First-principles data

At the revTPSS level, Ta<sub>5</sub>W in C2/m, monoclinic shows a theoretical density of 17.46 g/cc and a density of states at the Fermi level of 1.07 per eV per atom.

At the r2SCAN+rVV10 level, BaGe<sub>2</sub>O<sub>5</sub> in Cmce, orthorhombic shows a volume of 12.1 Å³/atom.

According to r2SCAN+rVV10, K<sub>2</sub>Mo<sub>2</sub>O<sub>7</sub> in P-1, triclinic has a bulk modulus B of 37 GPa.

At the Boltzmann equation in PET-OMat, on a structure that the potential relaxed and DFT didn't level, Dy<sub>2</sub>NiPtO<sub>6</sub> in P2<sub>1</sub>/c, monoclinic (temperature: 300) shows a κ<sub>L</sub>,max/κ<sub>L</sub>,min at 300 K (MLIP, BTE) of 1.28, a mean ratio of phonon linewidth to phonon frequency at 300 K from the Boltzmann equation with MLIP force constants of 3.00 %, a coherence fraction κ<sub>C</sub>/κ<sub>L</sub> at 300 K (MLIP, BTE) of 11.00 %, a MLIP-BTE ratio of four-phonon to total scattering for heat-conducting modes at T = 300 K of 12.0 % and a phonon mean free path at 50% cumulative lattice thermal conductivity at 300 K (BTE, machine-learning potential) of 31.7 nm.

At the Boltzmann equation in the hybrid HSE06 level, wolframite-type MnMoO4 in P2/c (remark: without scattering by spins) shows a HSE06 anisotropy ratio (max/min) of the lattice thermal conductivity at 300 K of 3.06, a HSE06 lattice thermal conductivity along the least conductive direction at 300 K of 1.56 W/m·K and an orientationally averaged κ<sub>ph</sub> at T = 300 K from the BTE with HSE06 force constants of 3.10 W/m·K.

At the r2SCAN+rVV10 level, CdSeO<sub>4</sub> in Pmn2<sub>1</sub>, orthorhombic shows a bulk modulus B of 64 GPa.

According to r2SCAN, C54 TiSi<sub>2</sub> has a ρ(300 K) for 8 nm × 8 nm wire (r2SCAN, SOC-corrected where applicable) of 22.4 μΩ·cm, a Drude momentum relaxation time of electrons at 300 K in r2SCAN, with any spin-orbit coupling correction included of 15.5 fs, a phonon-limited resistivity at 77 K from the Ziman formula (r2SCAN, including any spin-orbit correction) of 0.73 μΩ·cm, a plasma energy ħω_p calculated with r2SCAN, including any SOC shift of 5.32 eV, a (1/ρ)(dρ/dT) of the phonon-limited resistivity at 300 K in r2SCAN with any SOC correction of 0.424 % per K and a resistivity anisotropy ρ<sub>max</sub>/ρ<sub>min</sub> (r2SCAN, with any spin-orbit correction) of 1.13.

According to r2SCAN, from the Fermi surface, Pd<sub>4</sub>Cu in I4/mmm, tetragonal has a mean plasma frequency of 5.94 eV.

According to r2SCAN, Y<sub>4</sub>PdCd in F-43m, cubic has a degree of current spin polarization (negative when minority-spin dominated) of 0.00 %, an ω<sub>p</sub>,min over all directions of 1.44 eV, a largest plasma energy ħω_p along any direction of 1.44 eV, a ρ × λ of 40.2 10⁻¹⁶ Ω m², a resistivity × electron MFP, best axis of 40.2 10⁻¹⁶ Ω m² and a resistivity × electron MFP, worst axis of 40.2 10⁻¹⁶ Ω m².

At the r2SCAN level, Ti<sub>5</sub>B<sub>6</sub> in Cmmm, orthorhombic shows an E<sub>form</sub> of -0.96 eV atom⁻¹.

According to optB86b-vdW, Nb<sub>2</sub>PtTe<sub>6</sub> in C2/m, monoclinic has an E<sub>form</sub> of -0.40 eV atom⁻¹.

According to r2SCAN+U, Ba2FeUO6 in Fm-3m has a calculated E<sub>gap</sub> of 1.81 eV.

At the HSE06 level, Sc<sub>4</sub>In<sub>2</sub>O in I4/mmm, tetragonal shows a calculated E<sub>gap</sub> of 0.00 eV.

At the r2SCAN level, kappa-Hf<sub>9</sub>W<sub>4</sub>S shows a hyperbolic window width ΔE of 0.00 eV, a C* of 5, a perceptual lightness L* of 78.3, a red–green coordinate a* of 0.00, a CIE b* of 5 and a lowest principal plasma energy of 1.95 eV.

According to phonons alone in r2SCAN, at 300 K, TiIrSi in Pnma, orthorhombic has an electron mean free path λ at 300 K (r2SCAN) of 1.2 nm.

At the r2SCAN level, MgPd<sub>2</sub>Si in Fm-3m, cubic shows a bulk modulus B of 146 GPa.